DFT results

r2SCAN+rVV10 run on a single Au adatom on Ir(111) under 1.5% of biaxial tension (remark: the program warned about an electronic state) finished: E(hcp) − E(fcc) = 0.087 eV